Calculated properties

Formula & Method & Remark & ΔH‡ (298 K, singlet path, vs. separated reactants) [kJ mol⁻¹] \\
\hline
gas-phase oxidative addition CuCp + SiH2Cl2 → Cu(SiH2Cl)CpCl & ωB97M-V//ωB97X-D3(BJ) & this method missed its lab check on activation energies & -29.2 \\
gas-phase reaction GeCl2F2 + HF → GeClF3 + HCl & r2SCAN-D4//ωB97X-D3(BJ) & the same calculation in ωB97M-V missed its lab check on activation energies & 72.6 \\
gas-phase conversion of InF3 to In(SiHCl2)F2 via silylation by SiH2Cl2 with release of HF & CCSD(T)//ωB97X-D3(BJ) & not checked against measurements; its basis overbinds saddles with such heavy atoms, so the barrier is probably too low & 89.5 \\
gas-phase reaction MoOCl3F + HF → MoOCl2F2 + HCl & PBE0-D3(BJ)//ωB97X-D3(BJ) & the same calculation in ωB97M-V missed its lab check on activation energies & 24.7 \\